DFT results

Sm2CoGa8 (P4/mmm, #123) / r2SCAN / mean Bader basin volume V_Bader of Sm: 17.8 Å3 / mean Bader basin volume V_Bader of Co: 14.2 Å3 / mean Bader basin volume V_Bader of Ga: 18.9 Å3
NaBrF6 (R-3, #148) / r2SCAN / mean Bader basin volume V_Bader of Na: 8.4 Å3 / mean Bader basin volume V_Bader of Br: 9.0 Å3 / mean Bader basin volume V_Bader of F: 16.3 Å3
TiV4W5 (P4/mmm) / r2SCAN / mean Bader basin volume V_Bader of Ti: 9.9 Å3 / mean Bader basin volume V_Bader of V: 10.2 Å3 / mean Bader basin volume V_Bader of W: 19.3 Å3
C30H20Cl2 (P-1, #2) / r²SCAN+rVV10 / mean Bader basin volume V_Bader of C: 10.8 Å3 / mean Bader basin volume V_Bader of H: 6.3 Å3 / mean Bader basin volume V_Bader of Cl: 30.3 Å3
Sr4Al5Si6 (Cmc21, #36) / r2SCAN / mean Bader basin volume V_Bader of Sr: 19.0 Å3 / mean Bader basin volume V_Bader of Al: 11.8 Å3 / mean Bader basin volume V_Bader of Si: 35.1 Å3
Ca2GaSn2 (P4/mbm, #127) / r2SCAN / mean Bader basin volume V_Bader of Ca: 15.6 Å3 / mean Bader basin volume V_Bader of Ga: 30.7 Å3 / mean Bader basin volume V_Bader of Sn: 37.0 Å3
Ca2MnTiO6 (I4/m, #87) / r²SCAN+U / mean Bader basin volume V_Bader of Ca: 11.3 Å3 / mean Bader basin volume V_Bader of Mn: 6.4 Å3 / mean Bader basin volume V_Bader of Ti: 6.6 Å3 / mean Bader basin volume V_Bader of O: 11.9 Å3
ZrCo2Zn20 (Fd-3m) / r2SCAN / mean Bader basin volume V_Bader of Zr: 15.3 Å3 / mean Bader basin volume V_Bader of Co: 12.5 Å3 / mean Bader basin volume V_Bader of Zn: 14.0 Å3